Calculated properties

compound, symmetry, functional, interband contribution to ε_2 at 3 eV, interband contribution to ε_2 at 5 eV
RhGe2Te2Se2, C2/m, r²SCAN+rVV10, 11, 10